manganese(II) hexafluorotitanate (#225), under biaxial strain of -1.5% in the (111) plane, other dimensions fixed by DFT (PBEsol) -> magnetic moment per atom 0.6 μ_B/atom
Ir2Co8NiRh (#5) by MS-B86bl -> magnetic moment per atom 1.4 μ_B/atom
C6H6Cl6FeO9Ru2 (#2), at 1 GPa by DFT (r2SCAN) -> magnetic moment per atom 0.1 μ_B/atom
ordered Ba1.5Ca0.5CoO4 (#164) by DFT (r2SCAN) (remark: not the ground state) -> magnetic moment per atom 0.7 μ_B/atom
Co2Cu3 (#166) by DFT (PBEsol) -> magnetic moment per atom 0.6 μ_B/atom
MnFe3Co3Pt (#99) by DFT (LDA) (remark: not the ground state; doubtful) -> magnetic moment per atom 0.5 μ_B/atom
TiLiAu (#107) by DFT (r2SCAN) (remark: not the ground state) -> magnetic moment per atom 0.3 μ_B/atom
MnAgIn2Te4 (#121), biaxially strained by +1.5% in the (001) plane by HSEsol -> magnetic moment per atom 0.5 μ_B/atom
H2MnO2 (#12) by LDA+U -> magnetic moment per atom 0.0 μ_B/atom
CuAl2-type iron digermanide by r2SCAN-L -> magnetic moment per atom 0.4 μ_B/atom
Ba2UMnS6 (#225), uniaxial ε_[110] = +1.5%, ε⊥ = 0 by TASK -> magnetic moment per atom 0.5 μ_B/atom
Fe5Sn2Si (Cmmm), +3% uniaxial strain along [010], other dimensions held by hybrid DFT (HSE06) (remark: not the ground state; doubtful: the run may have ended in a false, metastable or unconverged electronic or spin state) -> magnetic moment per atom 1.2 μ_B/atom
Fe7Mn3PdNi3 (#99) by DFT (PBEsol) (remark: doubtful) -> magnetic moment per atom 0.8 μ_B/atom
Mn2Pt3Au3 (#47) by vdW-DF-cx -> magnetic moment per atom 1.1 μ_B/atom
FeSi-type chromium monogermanide, under uniaxial strain of -0.75% in the [111] direction by DFT (PBEsol) -> magnetic moment per atom 0.4 μ_B/atom
MnFe5Tl4 (#123) by HISS (remark: doubtful: it relaxed to a cell whose proportions differ from the given one's by over 8%) -> magnetic moment per atom 2.0 μ_B/atom